Calculated properties

## RhBiSe (space group P213)
PBEsol results
volume: 20.6 Å³ per atom